Calculated properties

| Crystal | Space group | Functional | Result |
|---|---|---|---|
| SrScPt | #129 | r2SCAN | ratio of the second-greatest to the greatest of the three principal plasma energies 1; share of sunlight that a flat surface absorbs 49 %; transmittance of daylight through a film 10 nm thick 44 %; plasmonic quality −ε1/ε2 at 633 nm 0.42; reflectance at 633 nm 58 %; contrast of the reflectance between polarisations at 633 nm 2 points |
| Zr5Sn3B | #193 | r2SCAN | ratio of the second-greatest to the greatest of the three principal plasma energies 0.49; share of sunlight that a flat surface absorbs 49 %; transmittance of daylight through a film 10 nm thick 21 %; plasmonic quality −ε1/ε2 at 633 nm 0.00; reflectance at 633 nm 49 %; contrast of the reflectance between polarisations at 633 nm 3 points |
| Ta7W | #166 | r2SCAN+rVV10 | ratio of the second-greatest to the greatest of the three principal plasma energies 1; share of sunlight that a flat surface absorbs 33 %; transmittance of daylight through a film 10 nm thick 36 %; plasmonic quality −ε1/ε2 at 1064 nm 3.66; reflectance at 1064 nm 92 %; contrast of the reflectance between polarisations at 1064 nm 0 points |
| Sr4Nb25O40 | #10 | r2SCAN | ratio of the second-greatest to the greatest of the three principal plasma energies 0.82; share of sunlight that a flat surface absorbs 65 %; transmittance of daylight through a film 10 nm thick 39 %; plasmonic quality −ε1/ε2 at 633 nm 0.00; reflectance at 633 nm 37 %; contrast of the reflectance between polarisations at 633 nm 17 points |
| Ta2Se | #194 | r2SCAN+rVV10 | ratio of the second-greatest to the greatest of the three principal plasma energies 0.72; share of sunlight that a flat surface absorbs 46 %; transmittance of daylight through a film 10 nm thick 26 %; plasmonic quality −ε1/ε2 at 633 nm 0.00; reflectance at 633 nm 45 %; contrast of the reflectance between polarisations at 633 nm 5 points |
| Dy6Ni2Si | #71 | r2SCAN | ratio of the second-greatest to the greatest of the three principal plasma energies 0.92; share of sunlight that a flat surface absorbs 44 %; transmittance of daylight through a film 10 nm thick 26 %; plasmonic quality −ε1/ε2 at 633 nm 0.02; reflectance at 633 nm 53 %; contrast of the reflectance between polarisations at 633 nm 11 points |
| Y3Ge4 | #63 | r2SCAN | ratio of the second-greatest to the greatest of the three principal plasma energies 0.95; share of sunlight that a flat surface absorbs 47 %; transmittance of daylight through a film 10 nm thick 24 %; plasmonic quality −ε1/ε2 at 633 nm 0.00; reflectance at 633 nm 54 %; contrast of the reflectance between polarisations at 633 nm 9 points |
| Pd2Te | Pnma | r2SCAN | ratio of the second-greatest to the greatest of the three principal plasma energies 0.82; share of sunlight that a flat surface absorbs 41 %; transmittance of daylight through a film 10 nm thick 35 %; plasmonic quality −ε1/ε2 at 633 nm 0.36; reflectance at 633 nm 56 %; contrast of the reflectance between polarisations at 633 nm 6 points |
| cobalt distannide (CoSn2) | #140 | r2SCAN | ratio of the second-greatest to the greatest of the three principal plasma energies 1; share of sunlight that a flat surface absorbs 43 %; transmittance of daylight through a film 10 nm thick 21 %; plasmonic quality −ε1/ε2 at 633 nm 0.00; reflectance at 633 nm 53 %; contrast of the reflectance between polarisations at 633 nm 4 points |
| Hf3C2As | P63/mmc | r2SCAN | ratio of the second-greatest to the greatest of the three principal plasma energies 1; share of sunlight that a flat surface absorbs 49 %; transmittance of daylight through a film 10 nm thick 21 %; plasmonic quality −ε1/ε2 at 633 nm 0.00; reflectance at 633 nm 49 %; contrast of the reflectance between polarisations at 633 nm 10 points |
| La4ZnTe3 | #65 | r2SCAN | ratio of the second-greatest to the greatest of the three principal plasma energies 0.73; share of sunlight that a flat surface absorbs 57 %; transmittance of daylight through a film 10 nm thick 67 %; plasmonic quality −ε1/ε2 at 633 nm 0.00; reflectance at 633 nm 31 %; contrast of the reflectance between polarisations at 633 nm 5 points |
| InHf3N2 | #194 | r2SCAN | ratio of the second-greatest to the greatest of the three principal plasma energies 1; share of sunlight that a flat surface absorbs 42 %; transmittance of daylight through a film 200 nm thick 0.00 %; plasmonic quality −ε1/ε2 at 555 nm 0.40; reflectance at 555 nm 62 %; contrast of the reflectance between polarisations at 555 nm 4 points |